DFT results

* Ba2PdH4 [I4/mmm]: AK13 calculated smallest direct gap 2.328 eV
* GeSi11 [P-4m2, #115]: GFN1-xTB (tight binding) hole mass (harmonic mean over directions) 0.306 m_e, shear modulus (Hill average) 45.53 GPa, Young's modulus (Hill average) 115.5 GPa, elastic constant C11 150.8 GPa, elastic constant C12 37.91 GPa
* Zr2WSi6 [C222, #21]: HSE06 density of states within about 0.2 eV of the Fermi level 0.188 states/eV per atom, shear modulus (Hill average) 133.4 GPa, Young's modulus (Hill average) 316.9 GPa, Poisson's ratio (Hill average) 0.187, longitudinal speed of sound in a polycrystal 7.316 km/s, transverse speed of sound in a polycrystal 4.538 km/s
* BiTeF [P3m1]: vdW-DF3-opt2 (remark: doubtful) mean electron effective mass 0.17 electron masses
* NiTeO [P4/nmm, #129]: LDA+U (remark: doubtful: a missing or small moment may come from starting with too little spin, or none) density of states within about 0.4 eV of the Fermi level 0.656 states/eV per atom
* Lu6In2O [Fm-3m]: r2SCAN (remark: doubtful: the result may have an error that comes from the set-up or the analysis) shear modulus (Hill average) 42.57 GPa, Young's modulus (Hill average) 107.5 GPa, elastic constant C11 117.5 GPa, elastic constant C12 54.14 GPa, elastic constant C44 51.86 GPa
* MgPb2S2Se [Immm, #71]: r²SCAN+rVV10 volume 24.1 Å³ per atom
* lanthanum indate [P21/m, #11]: PBEsol shear modulus (Hill average) 40.97 GPa, Young's modulus (Hill average) 106.6 GPa, Poisson's ratio (Hill average) 0.301, longitudinal speed of sound in a polycrystal 4.808 km/s, transverse speed of sound in a polycrystal 2.563 km/s
* WOI4 [I4/m, #87]: LDA volume 28.4 Å³ per atom
* rock-salt aluminum nitride, -0.5% equibiaxial strain in (111): GLLB-SC calculated band gap 7.87 eV [experimental value: unstrained AlN (wurtzite, P63mc): band gap 6.1 eV (0 K)]
* Mo2GeSi3 [C2, #5], lattice fixed to that of Ti2GeSi3: r2SCAN density of states within about 0.2 eV of the Fermi level 0.109 states/eV per atom
* SrIrGe2 [R-3m, #166], +2.25% equibiaxial strain in (0001): r2SCAN lowest optical phonon at the zone centre (negative if imaginary) 67.87 cm⁻¹
* In2GaAlN4 [P3m1], on the lattice of Sc2GaAlN4: HSE06 calculated band gap 1.80 eV
* MgSiSb2 [Cm]: r2SCAN density of states within about 0.2 eV of the Fermi level 0.069 states/eV per atom
* WMoSe2S2 [P1]: PET-OMat-S+D3(BJ) (machine-learned potential) shear modulus (Hill average) 36.59 GPa, Young's modulus (Hill average) 90.15 GPa, highest zone-centre vibration of the computed cell 422.6 cm⁻¹, energy of mixing from WMoSe4 and WMoS4 in the Cm structure -4.136 meV/atom, Poisson's ratio (Hill average) 0.232
* SrAu2As2 [I4/mmm, #139]: PET-OMAD-S (machine-learned potential) shear modulus (Hill average) 13.07 GPa, Young's modulus (Hill average) 37.09 GPa, elastic constant C11 103.4 GPa, elastic constant C12 44.30 GPa, elastic constant C13 73.26 GPa, elastic constant C33 119.2 GPa
* Hf2GaSb3 [P-4m2], at 3 GPa: HISS lowest optical phonon at the zone centre (negative if imaginary) 83.89 cm⁻¹
* CoAuAg2 [R3m, #160]: r2SCAN volume 16.0 Å³ per atom
* PbIn4P4Se [R3m, #160]: r²SCAN-L volume 28.1 Å³ per atom
* KAgAcScSe4 [P2/m, #10]: r²SCAN+SOC (remark: doubtful) hole mass (harmonic mean over directions) 0.481 m_e
* RbKAu2SeS [Amm2], +1% biaxial strain in the (001) plane, other dimensions held: TPSSh calculated smallest direct gap 2.902 eV
* Sr2MnO2F2 [I4/mmm]: BLYP+SOC (remark: not the ground state) density of states within about 0.2 eV of the Fermi level 0.291 states/eV per atom, largest spin moment on one atom 2.886 μB, largest orbital moment on one atom, in size 0.036 μB
* SrCuGa3 [I4mm, #107]: HSE06 volume 20.0 Å³ per atom
* Hf2PdCu3 [P4mm, #99]: AM05 density of states within about 0.2 eV of the Fermi level 0.439 states/eV per atom